Crystal; Symmetry; System; Method; Average DOS within approximately ±0.2 eV of the Fermi level [states/eV per atom]; Strain energy E_s [meV/atom]; Average in-plane normal stress (+ tensile, − compressive) [GPa]
ZrNbCN; #51; -0.5% biaxial strain in the (001) plane; TM; 0.228; 1.213; -3.180